Simulation summary

When the (101) surface plane of Ba3GaO5 (barium gallium oxide) (#140) (a half-occupied layer of O termination above Ba) is calculated with r²SCAN, the surface energy is 0.65 J/m2.
We ran r2SCAN+rVV10 on the (210) surface of rock-salt NaBr (Fm-3m) (ending in half a plane of NaBr over NaBr) and found that its surface energy is 0.35 J/m2. Experiment gives NaBr (Fm-3m) a surface energy of 0.178 J/m² ((001) face, extrapolated to 0 K, cleavage or contact angle).
When the (10-11) surface plane of pilsenite (Bi4Te3) (#166) (Te termination above Bi) is calculated with r2SCAN+rVV10, the surface energy is 0.54 J/m2.
We ran r²SCAN on the MgH4C4O6(111) surface (#15) (a half-occupied layer of H termination above O) and found that its surface energy is 0.33 J/m2.
We ran r²SCAN on the intermetallic TmNiBi(110) surface (#216) (TmNiBi termination above TmNiBi) and found that its surface energy is 1.26 J/m2.
When the (10-1) surface plane of YIrO4 (yttrium iridium oxide) (#14) (2 O termination above O) is calculated with r²SCAN, the surface energy is 1.66 J/m2.
We ran r²SCAN on the beta-stannous pyrophosphate(010) surface (a half-occupied layer of O termination above Sn) and found that its surface energy is 0.30 J/m2.
When the hcp cadmium(10-11) surface (Cd termination above Cd) is calculated with r²SCAN, the surface energy is 0.66 J/m2. Measurements on Cd (phase not stated) find a mean surface energy of 0.67 J/m² (573 K).
We ran r2SCAN+rVV10 on the InBi2S4Cl(10-1) surface (#12) (S termination above S and Bi) and found that its surface energy is 0.29 J/m2.
We ran r²SCAN on the (010) surface plane of titanium(III) sulfide (Ti2S3) (#12) (TiS2 termination above Ti2S2) and found that its surface energy is 0.58 J/m2.
When the intermetallic La4Ni2Zn3(10-1) surface (#10) (a half-occupied layer of Zn termination above La) is calculated with r²SCAN, the surface energy is 0.87 J/m2.
We ran r2SCAN+rVV10 on the (20-1) surface of Ge2AsTe4 (C2/m) (ending in Te over Ge) and found that its surface energy is 0.24 J/m2.
We ran r2SCAN+rVV10 on the (100) surface plane of cesium tetrathiotungstate (Cs2WS4) (#62) (CsS termination above CsS2) and found that its surface energy is 0.26 J/m2.
When the intermetallic Os4Al13(001) surface (#12) (Al termination above Al and Al) is calculated with r²SCAN, the surface energy is 1.66 J/m2.
When the orthorhombic lanthanum tantalate(110) surface (O termination above La) is calculated with r²SCAN, the surface energy is 1.21 J/m2.
When the (001) surface of Sr2CuO3 (Immm) (ending in O over Sr) is calculated with r²SCAN, the surface energy is 0.69 J/m2.